According to PBEsol ΔSCF on r2SCAN+rVV10 geometries, a surface Ru atom (bonded to 9 Ru, and to N of the adsorbate; 1.1 Å below the adsorbate-free surface's top heavy atom) beside intact adsorbed HNMe2 on (2×2)-O_hcp/Ru(0001) at θ_O = 0.25 (adsorbate coverage of 0.99 per nm²) (remark: its lab check passed, but had no case like this) has a core-level Ru 3d5/2 binding energy (from the Fermi level, calibrated to one measured line) of 279.72 eV and a core-level Ru 3d5/2 binding-energy shift (relative to the substrate's own line) of -0.28 eV.
According to r2SCAN ΔSCF on r2SCAN+rVV10 geometries, a surface Ru atom (bonded to H, 6 Al and 4 Ru; level with the adsorbate-free surface's top heavy atom; one of 2 alike) beside reacted Ru(EtCp)2 (split into C14H17Ru (on Al and Ru) and H (on Ru)) on pristine RuAl(110) (adsorbate coverage of 1.00 per nm²) (remark: its lab check passed, but had no case like this; its calibration, in a metal, may not carry over; other products may be lower) has a core-level Ru 3d5/2 binding energy (from the Fermi level, calibrated to one measured line) of 278.60 eV.